amorphous Si2N2O (1.7 NH2/nm², 3.4 OH/nm², 3.4 NH/nm²), tricarbonyl(trimethylenemethane)ruthenium adsorbed on a full inhibitor layer of (dimethylamino)trimethylsilane (bound by SiMe3(NMe2) + H* → SiC3H9* + C2H7N; 2.5 per nm²), less one molecule per cell,, 1.18 nm² surface unit cell by transition-state theory on optB88-vdW//r2SCAN+rVV10 (remark: not checked against measurements; one patch of a glass that a learned potential made; the slab has a lower form; with estimated vibrations) => Arrhenius activation energy Ea,des for desorption of the intact molecule, T = 250 °C 0.68 eV, 150 °C rate constant for desorption as the intact molecule, as log10(k/s⁻¹) 9.5, 250 °C rate constant for desorption as the intact molecule, as log10(k/s⁻¹) 11.1, 350 °C rate constant for desorption as the intact molecule, as log10(k/s⁻¹) 12.1
wurtzite beryllium oxide (space group P6_3mc, hexagonal), Zn_Be defect, μi = μi(pure element) for every species by r2SCAN with HSE06 band edges (remark: not converged with the cell's size; not checked against measurements) => defect formation energy with EF halfway between the VBM and CBM 3.77 eV, favoured charge state with the Fermi energy at the middle of the band gap 0.00 e
CH2C(C)CHC* → CH2CCHC* + C* on O-precovered Ru(0001) (9.8 O/nm²), 1.02 nm² surface supercell by harmonic transition-state theory on optB88-vdW//rev-vdW-DF2 (remark: the same calculation in rev-vdW-DF2 missed its lab check on clean surfaces' barriers; the layer rearranges into a higher form than its reference, and a lower one may exist; the barrier may be too high, as the path starts above the reactants' lowest state) => log10(kf/s⁻¹) at 200 °C -7.9, log10(kf/s⁻¹) at 300 °C -4.2, log10(kf/s⁻¹) at 400 °C -1.6, log10 of the reverse rate coefficient in s⁻¹ per surface site at 300 °C, for unit coverages of the reacting species 4.8
amorphous HfO2 with 6.7 OH per nm², reaction O-H* + SiMe3(NMe2) → O-SiMe3* + HNMe2 (SiMe3(NMe2) = (dimethylamino)trimethylsilane), 1.19 nm² cell, gas at 10 Pa by transition-state theory on ωB97M-V//r2SCAN+rVV10 (remark: r2SCAN+rVV10 missed its lab check on sticking probabilities; one patch of a glass that a learned potential made) => Arrhenius activation energy for reaction from the adsorbed state (250 °C) 1.00 eV, log10(k/s⁻¹) from the adsorbed state at 250 °C 2.2, log10 of the backward rate constant (s⁻¹) at 250 °C 2.9, log10 of the reactive sticking coefficient at 250 °C -5.8
monoclinic (P21/c) ZrO2 with Sc on 6.25% of the cation sites and compensating vacancies on 1.56% of the O sites, clamped to the polar phase's (111) plane at +2% biaxial strain, in its own lowest orientation, one quasi-random Zr30Sc2O63 cell by HSE06 on r2SCAN+rVV10 geometries (remark: not checked against measurements) => relative energy with respect to the ferroelectric Pca2_1 film -9.2 meV per formula unit
Ir(PF3)* dissociation into Ir* and PF3* on Si-terminated IrSi(011) (b < a < c setting) by r2SCAN+rVV10//rev-vdW-DF2 (remark: this method puts whole depositions too far uphill) => reaction energy relative to isolated adsorbed species, without coadsorbate interactions 1.00 eV
pristine p(2×2)-reconstructed Si(100) with buckled dimers, N atom (in C2H6N; bonded to 2 C, and to Si of the surface) of reacted Ta(NMe2)5 (split into C6H18N3Ta (on Si) and 2 × C2H6N (on Si)), adsorbed at an areal density of 0.85/nm² by r2SCAN ΔSCF on r2SCAN+rVV10 geometries (remark: not checked against measurements; other products may be lower) => core-level N 1s binding-energy shift (relative to N bonded to 2 C and Ta in gaseous Ta(NMe2)5, the mean over its unlike such atoms) 0.57 eV, initial-state part of the N 1s shift (relative to N bonded to 2 C and Ta in gaseous Ta(NMe2)5, the mean over its unlike such atoms) 1.80 eV, final-state (screening) part of the N 1s shift (relative to N bonded to 2 C and Ta in gaseous Ta(NMe2)5, the mean over its unlike such atoms) -1.23 eV
reaction Ta((CH3)3CN)(N(CH3)2)3* → Ta((CH3)3CN)(N(CH3)2)2* + N(CH3)2* on Al-terminated Al3Ta(110) by r2SCAN+rVV10//rev-vdW-DF2 (remark: the same calculation in rev-vdW-DF2 missed its lab check) => forward activation barrier from the adsorbed reactant 0.68 eV, transition-state energy referenced to the vapor-phase reactant -2.12 eV
Sb_5 cluster on the clean TiN(100) surface, minimum-energy piled-up or vertical arrangement by r2SCAN+rVV10 => smallest Sb-Sb separation within the cluster 2.80 Å, shortest bond length to surface N 2.21 Å, cluster charge by Bader (QTAIM) partitioning -0.90 e, cluster-projected net spin moment, Hirshfeld scheme 0.0 μ_B, binding energy of the cluster to the surface, relative to the free cluster in the same frozen geometry (positive if bound) 5.42 eV
initially bare Ni(111), after adsorbing 19.2 S per nm², 0.62 nm² cell by r2SCAN+rVV10 (remark: a rebuilt layer, which a real surface needn't reach; its electronic state is in doubt) => mean net Bader charge before modification, lifted surface Ni atoms bonded to 3 added S atoms -0.04 e, Bader charge after modification (mean), lifted surface Ni bonded to 3 added S 0.48 e, pre-modification mean bond distance of intact back bonds to Ni for lifted surface Ni coordinated by 3 added S 2.450 Å, bond length d_avg after modification (unbroken backbonds to Ni neighbors, lifted surface Ni coordinated to 3 added S) 2.642 Å
GePdSc (space group P-62m, hexagonal), r2SCAN lattice parameters and atomic positions by PBEsol + Boltzmann transport with a constant mean free path (remark: the same calculation in r2SCAN missed its lab check) => ordinary low-field Hall coefficient RH for B ∥ a at 295 K (negative for electrons) 1.05 ×10⁻¹⁰ m³/C, low-field ordinary Hall coeff. (295 K, B ∥ c, n-type negative) -0.414 ×10⁻¹⁰ m³/C, 295 K ordinary Hall coeff. (low field, avg. over directions, − for electrons, + for holes) 0.561 ×10⁻¹⁰ m³/C
tetragonal-phase (P4mm) BaTiO3(001) with SrO-terminated SrRuO3(001) top and bottom contacts shorted together, ferroelectric thickness 17 cation layers, TiO2 terminal planes, -1% strain along both in-plane axes, cubic perovskite SrRuO3 contacts strained to match the film, abrupt interfaces, one domain, first layer next to the electrode that P points away from by r2SCAN+rVV10 (remark: not checked against measurements) => electronic density of states D(EF) in cation layer 13 6.8e-05 per eV per cation, electronic density of states D(EF) in cation layer 14 1.2e-05 per eV per cation, electronic density of states D(EF) in cation layer 15 0.0013 per eV per cation, electronic density of states D(EF) in cation layer 16 0.0010 per eV per cation, electronic density of states D(EF) in cation layer 17 0.036 per eV per cation